Li3SbNi2O6 (space group C2/m, No. 12), neutral Ni vacancy (VNi), 36-atom cell by HSE06 hybrid DFT -> computed gap between filled and empty levels 0.000 eV, net spin moment of the cell 8 μB, largest spin moment on one atom 1.719 μB
Ni6Ti4ScMg (space group I4/mmm, No. 139) by DFT (PBEsol) -> volume 13.7 Å³/atom
SrBiO3 (space group R3), neutral Li interstitial, 30-atom cell by DD-r2SCANH -> computed gap between filled and empty levels 1.850 eV, net spin moment of the cell 1 μB, largest spin moment on one atom 0.161 μB
Al2Ir3Mo (1 1 0) (space group P4/mmm, No. 123), 4.1 Å film by r2SCAN meta-GGA -> surface energy 2.69 J/m2
AgBGeO4 (space group I-4, No. 82) by HSE06 hybrid DFT -> volume 12.0 Å³/atom
Ga3Zn4AgSr2 (space group P-4m2, No. 115), neutral Ag antisite on the Zn site (AgZn) (site 3 of 3), 30-atom cell, from the pure elements by r2SCAN+rVV10 (remark: doubtful: it includes the strain energy of another functional's geometry) -> formation energy 0.20 eV
ordered AlP0.4Sb0.6 (space group Imm2, No. 44), neutral Sb antisite on the Al site (SbAl) (next to 1 P and 3 Sb), 30-atom cell, from the pure elements by DFT (PBEsol) -> formation energy 1.92 eV
Hf3Te2 (space group I4/mmm, No. 139), Bi at the Hf position (BiHf) (13-fold site), 1 in 15 by rev-vdW-DF2 (remark: doubtful: it includes the strain energy of another functional's geometry) -> substitution energy 1.35 eV
CrAu6In (space group P4/mmm), Fe substituting for Cr, 1 in 4 by r2SCAN meta-GGA (remark: not the ground state) -> lattice constant a 4.179 Å, lattice constant c 8.109 Å, mean distance from the doped site to its 12 nearest neighbours 2.875 Å, change in volume per atom -0.326 %
M-carbon (C), neutral interstitial Li (Li_i), 32-atom cell by DFT (PBEsol) -> largest shift of a host atom 0.329 Å
Ir3Na3Cs6O2Cl16 (space group P-1, No. 2), far pair by rVV10 -> computed gap between filled and empty levels 0.257 eV
Mg2MnNi3 (space group P63/mmc), (10-10) surface, 12.7 Å film by r2SCAN meta-GGA -> net magnetic moment 0.74 μB/atom
Ti4CoAl3 (space group Cm), (010) surface, 6.0 Å film by DFT-LDA (remark: doubtful: it includes the strain energy of another functional's geometry) -> surface energy 2.12 J/m2
TaSi2C3 (0 1 0) (space group Cmc21, No. 36), 8.5 Å film by HSE12s -> density of states within about 0.2 eV of the Fermi level 0.357 states/eV per atom
Zr3Sn2Se8 (space group C2/m, No. 12) by SCAN+rVV10 -> computed widest gap near the Fermi level 0.544 eV, computed gap between filled and empty levels 0.544 eV
IrMgLi2 (space group P-43m, No. 215), Cd at the Mg position (CdMg) (next to 4 Ir, 4 Li and 6 Mg), 1 in 8 by PET-OMat-S (machine-learned potential) -> substitution energy 0.46 eV